Calculations on a 2D sheet of Bi$_2$Te$_2$Se with DFT (PBE) yield an electron affinity of 3.94 eV.
Calculations on a 2D sheet of tin diiodide (SnI$_2$) with r2SCAN meta-GGA yield an electron affinity of 3.77 eV.
Calculations on a 2D sheet of LuYCl$_6$ (+3% in-plane biaxial strain) with DFT (PBE) yield an electron affinity of 3.12 eV.
Calculations on a 2D sheet of ZrHf$_3$Se$_8$ (+6% uniaxial strain along the shortest lattice vector, other dimensions fixed) with DFT (PBEsol) yield an electron affinity of 5.10 eV.
With optB86b-vdW, we obtain for a 2D sheet of SnTiF$_8$ (+2% in-plane biaxial strain) an electron affinity of 6.93 eV.
Calculations on a sheet of Sb2Te3 with DFT (PBE) yield an electron affinity of 4.33 eV.
With vdW-DF-cx, we obtain for a sheet of WMoS4 (-1% uniaxial strain in its plane, at right angles to a shortest lattice vector) an electron affinity of 4.21 eV.
With DFT (PBEsol), we obtain for a sheet of PtSSe an electron affinity of 4.43 eV.
With DFT (PBEsol), we obtain for a 2D sheet of GaAsP$_2$ (uniaxial strain of -0.75% parallel to the shortest primitive vector) (remark: doubtful) an electron affinity of 5.08 eV.
Calculations on a 2D sheet of GeSb$_2$Se$_2$Te$_2$ with HSE06@PBE (remark: doubtful) yield an electron affinity of 5.41 eV.
Calculations on a 2D sheet of NiMnP$_2$S$_6$ (uniaxial strain of -1% parallel to the shortest primitive vector) with DFT (PBE) yield an electron affinity of 5.10 eV.
Calculations on a 2D sheet of Hf$_3$S$_4$Se$_2$ (-0.75% in-plane biaxial strain) with HSE06@PBE yield an electron affinity of 4.66 eV.